{"formula": "NaTl3Br4", "sg": "Cmmm", "case": "neutral Na vacancy, 32-atom cell, from the pure elements", "xc": "HSE06", "remark": "doubtful: it includes the strain energy of another functional's geometry", "E_f [eV]": 3.59}